Simulation summary

- LuNi [Pnma]: r2SCAN meta-GGA shear modulus of elasticity 31 GPa, Young's modulus of elasticity 84 GPa
- Ca₂EuSbO₆ [R3]: r2SCAN meta-GGA shear modulus of elasticity 60 GPa, Young's modulus of elasticity 153 GPa